Compound	System	Theory	Net spin on the atom (in its Voronoi cell) [electrons]
silicon-I	pair made of B on a lattice site and interstitial Fe (B_{Si}–Fe_{i}), charge +1, spin 2, about Cs symmetry, nucleus: Si with 4 Si at 2.37 to 2.45 Å and 1 Fe at 2.49 Å, 2.49 Å from the atom with the most spin	DD-PBE0 on HSE06 geometries	0.073